Calculated properties

According to LDA, tetragonal ScGaAlN₃(110) (I4mm) (4.3 Å thick film) has an ionization potential (IP) of 4.46 eV.
At the GGA-PBEsol level, rhombohedral SnGeSeTe(112̄0) (R3m) (8.3 Å thick film) shows an electron affinity of 4.11 eV.
At the GGA-PBE level, orthorhombic HfZr₂CN₂(010) (Immm) (9.2 Å thick film) shows a workfunction of 2.50 eV.
According to GGA-PBE, a substitutional Bi impurity at the Sn site in trigonal Si₂GeSn (P3m1) (1-in-9 replacement) has a ΔE_sub of 0.88 eV.